{"formula": "Ga2 Ir1(10-10) surface", "sg": "P-62m, #189", "case": "6.1 Å film", "xc": "DFT-r2SCAN", "mean NN distance [Å]": 2.508, "distance between the top and bottom atomic planes of the slab [Å]": 4.566, "closest atom–atom distance [Å]": 2.478}
{"formula": "CuIn4", "sg": "P4/nbm", "case": "(001) surface, 17.3 Å film", "xc": "DFT-PBEsol", "mean NN distance [Å]": 2.725, "distance between the top and bottom atomic planes of the slab [Å]": 14.33, "closest atom–atom distance [Å]": 2.707}
{"formula": "Na2TlPS4", "sg": "I-42m", "case": "(100) surface, 3.5 Å film", "xc": "DFT-HSE06", "mean NN distance [Å]": 2.365, "distance between the top and bottom atomic planes of the slab [Å]": 2.377, "closest atom–atom distance [Å]": 2.055}
{"formula": "Bi4Sb2SeTe8", "sg": "Cm", "case": "sheet, 1 layer", "xc": "r2SCAN+D3(BJ)", "mean NN distance [Å]": 3.005, "vertical height h between the lowest and highest atoms [Å]": 7.634, "lattice parameter along the a axis [Å]": 4.308, "b lattice parameter [Å]": 22.40}
{"formula": "Y4SeS2", "sg": "R-3m", "case": "(10-11) surface, 10.0 Å film", "xc": "DFT-r2SCAN", "mean NN distance [Å]": 2.695, "distance between the top and bottom atomic planes of the slab [Å]": 9.503, "closest atom–atom distance [Å]": 2.611}
{"formula": "Al4 Co2 Pt1 Ru1(11-20) surface", "sg": "R-3m, #166", "case": "6.2 Å film", "xc": "DFT-PBEsol", "mean NN distance [Å]": 2.481, "distance between the top and bottom atomic planes of the slab [Å]": 4.361, "closest atom–atom distance [Å]": 2.419}
{"formula": "O1 Zn1(110) surface", "sg": "I4cm, #108", "case": "4.5 Å film", "xc": "DFT-HSE06", "mean NN distance [Å]": 1.897, "distance between the top and bottom atomic planes of the slab [Å]": 2.830, "closest atom–atom distance [Å]": 1.847}
{"formula": "Hg2 Te3 Zn1(11-20) surface", "sg": "P3m1, #156", "case": "4.5 Å film", "xc": "DFT-r2SCAN", "mean NN distance [Å]": 2.672, "distance between the top and bottom atomic planes of the slab [Å]": 2.942, "closest atom–atom distance [Å]": 2.569}
{"formula": "SrPd2Si2", "case": "(100) film, about 8 Å thick, with Cu for the outermost Pd", "xc": "DFT-PBEsol", "mean NN distance [Å]": 2.534, "vertical height h between the lowest and highest atoms [Å]": 6.503, "distance from a substituent to the closest unsubstituted atom of the slab [Å]": 2.330}
{"formula": "AlP3", "sg": "R-3m", "case": "(0001) surface, 9.1 Å film", "xc": "DFT-r2SCAN", "mean NN distance [Å]": 2.263, "distance between the top and bottom atomic planes of the slab [Å]": 7.587, "closest atom–atom distance [Å]": 2.203}
{"formula": "YAuSi", "sg": "Pnma", "case": "(001) surface, 7.7 Å film", "xc": "DFT-PBEsol", "mean NN distance [Å]": 2.685, "distance between the top and bottom atomic planes of the slab [Å]": 6.549, "closest atom–atom distance [Å]": 2.526}
{"formula": "Fe2 Ni1 Se4(001) surface", "sg": "C2/m, #12", "case": "10.4 Å film", "xc": "DFT-r2SCAN", "remark": "doubtful", "mean NN distance [Å]": 2.370, "distance between the top and bottom atomic planes of the slab [Å]": 10.67, "closest atom–atom distance [Å]": 2.250}